{"formula": "FeCoPtNi", "sg": "R3m", "xc": "PET-OMat-S (machine-learned potential)", "remark": "doubtful: the cell and its end members may not have kept one structure", "mixing energy relative to FeCo₂Ni and FePt₂Ni in the R3m structure [meV atom⁻¹]": 37.13}